Computed values

| Crystal | Symmetry | Functional | Platinum electric field gradient (V_zz) [×10²¹ V/m²] | (V_xx − V_yy)/V_zz at the Pt site |
|---|---|---|---|---|
| La2PdPtCu | P21/m, No. 11 | DFT-r2SCAN | -30.5 | 0.43 |